r2SCAN gives ZnWO4 in P2/c (+2% uniaxial strain along [010]) a lowest ω_opt(Γ) (< 0 if imaginary) of 83.63 cm-1.
PBEsol gives F6NaRbZr in #149 a volume of 19.2 Å3/atom.
MS0 gives Pt3V2Zn in #123 a ΔHf of -0.70 eV/atom.
PET-OMat-S (machine-learned potential) predicts that CuIn3P2S2 in #115 (remark: without LO-TO splitting) has a highest Γ-point phonon frequency of 325 cm-1.
HISS predicts that Se2SnTe2Zn2 in #3 (P = 6 GPa) has a calculated lowest direct band-gap energy E_dir of 0.816 eV.
PBEsol predicts that TlGaCl2F4 in C2/m (remark: doubtful: the cell and its end members may not have kept one structure) has an enthalpy of mixing ΔH_mix from the R-3 end members TlGaF6 and TlGaCl6 of 13.19 meV per atom.
PBEsol gives Pb2S3Sr in #71 a volume of 26.1 Å3/atom.
PBEsol gives Ca2InPd in #123 a compression modulus of 48 GPa.
B1WC predicts that Br4FrRb3 in #65 has a calculated Eg of 5.31 eV.
GFN1-xTB (tight binding) gives S2Se4TiZr2 in #12 ((010) biaxial strain, ε = +2.25%) (remark: doubtful: it relaxed to a cell whose proportions differ from the given one's by over 8%) a calculated Eg of 0.00 eV.
HSE06 predicts that CaCuRuSi2 in #119 has a volume of 16.4 Å3/atom.
MACE-MPA-0 (machine-learned potential) gives PdTiZr in #129 ((001) biaxial strain, ε = -1.6%) (remark: without LO-TO splitting) a highest Γ-point phonon frequency of 281 cm-1.